DFT results

compound & symmetry & case & functional & ΔE$_{sub}$ [eV] \\
\hline
Cd$_{3}$Se$_{2}$Te & P2$_{1}$ & substitutional phosphorus impurity at the selenium site (P$_\text{Se}$) (site 1 of 2), 1 in every 8 substituted & PET-OMat-S (machine-learned potential) & 1.58 \\